Simulation summary

- InGa₂ (space group I4/mmm): r²SCAN elastic stiffness constant C44 4.19 GPa
- Li (space group I4/mmm): HSE ΘD (elastic) 368.4 K [measured: Li (phase not stated): Debye temperature 344 K (limit as T approaches 0 K)]
- Tl3NbO4 (space group I-42m): mBJ electron effective mass 0.89 m0
- TaS₂ (space group R-3m), shear strain of +2.25% between the [11-20] and [0001] directions: MN12-L theoretical VBM–CBM gap 0.00 eV
- AuSbO₂ (space group P6₃/mmc): MACE-MPA-0 (machine-learned potential) (remark: without LO-TO splitting) maximum zone-center phonon frequency (no LO-TO splitting) 486 cm^-1
- Sr₆SiGeO₂ (space group P4/mmm): r²SCAN Hill-averaged shear modulus GH 41.90 GPa, E_Hill 99.11 GPa, elastic stiffness constant C11 112.0 GPa, elastic stiffness constant C12 22.20 GPa, elastic stiffness constant C13 22.14 GPa, elastic stiffness constant C33 111.8 GPa
- Mg4Ag2Au4InHg (space group P2/m): r²SCAN length of lattice vector a 5.782 Å, unit cell dimension b 4.683 Å, lattice parameter c 8.113 Å, D_calc 10.71 g/cm3, average nearest-neighbor distance 2.778 Å, ∠(a, c) of the conventional cell 90.47 deg
- CePt₂Zn₃ (space group P6/mmm), biaxially strained by -3% in the (0001) plane: GGA-PBEsol cell volume per atom 16.6 Å^3/atom
- VP₄ (space group C2/c), ε_biax = +1.5% in the (100) plane, all other strains zero: r²SCAN density of states N(E) averaged over approximately EF ± 0.2 eV 0.481 states/eV per atom, average in-plane stress (tensile positive) 3.854 GPa
- Mn5Ge2 (space group C2/c): PET-OMat-S (machine-learned potential) ΘD (elastic) 354.9 K
- PdAu₅Ni₄ (space group Cmmm): PET-OMat-S (machine-learned potential) wavenumber of the lowest-lying optical phonon at the Brillouin zone centre (negative if imaginary) 58.43 cm^-1
- FeNi₂Au (space group R-3m), biaxially strained by -1.5% in the (0001) plane: PBEsol+DMFT largest screened d-shell local moment in the paramagnetic phase 2.476 Bohr magnetons, largest unscreened (instantaneous) d-shell local moment 2.725 Bohr magnetons